Within transition-state theory on RPBE//r²SCAN+rVV10, the etch step (*O)3Si(OH) + HF(g) + NH3(g) → (*O)3SiF + H2O(g) + NH3(g) (HF replacing OH, with NH3 as the proton's relay) on α-cristobalite SiO2(101) with a single-silanol density of 4.9 × 10^14 cm⁻² (cell area 1.63 nm²) (remark: r2SCAN+rVV10 missed its lab check on barriers; a higher saddle may lie on the way; other bonds change too; the saddle covers only a later part of the step) is found to have a log10 of the rate constant of crossing the barrier in s⁻¹ (from the adsorbed state, 25 °C) of -6.0, a log10 of the rate constant of crossing the barrier in s⁻¹ (from the adsorbed state, 250 °C) of 2.6 and a log10 of the rate constant of crossing the barrier in s⁻¹ (from the adsorbed state, 600 °C) of 7.2.